Simulation summary

When a Zn atom (neighbours O at 1.91, 1.91, 1.97 and 2.39 Å; nearest metal Ga at 2.84 Å; 2.69 Å from the defect) at an O vacancy (charge +2; the missing O was bonded to 1 In, 1 Ga and 1 Zn; nearest metals In at 2.2 Å, Ga at 2.4 Å, Zn at 2.7 Å, Zn at 2.8 Å and In at 3.2 Å) in amorphous-phase InGaZnO4 is calculated with LAK on r2SCAN geometries (remark: such values missed their lab check; a learned potential made the glass), the quadrupole coupling C_Q of ⁶⁷Zn is 40.8 MHz and the field-gradient asymmetry η is 0.50.